Calculated properties

compound & space group & functional & result \\
\hline
C$_7$H$_6$NNaO$_3$S$_2$ & P2$_1$2$_1$2$_1$ & r2SCAN+rVV10 & magnitude of the N quadrupole coupling constant 3.24 MHz; highest nuclear quadrupole resonance frequency of nitrogen 2.69 MHz \\
C$_5$H$_{12}$GaN & P2$_1$/c & r2SCAN+rVV10 & magnitude of the Ga quadrupole coupling constant 58.4 MHz; highest nuclear quadrupole resonance frequency of gallium 31.4 MHz \\